r2SCAN+rVV10 predicts that BaAuP (P63/mmc) has a surface energy of the most stable facet and termination of 0.76 J/m2 and a work function of the most stable termination of the lowest-energy surface of 2.90 eV. r2SCAN+rVV10 gives SrLa2C6 (Fmmm) a surface energy of the most stable facet and termination of 0.56 J/m2 and a work function of the most stable termination of the lowest-energy surface of 2.33 eV.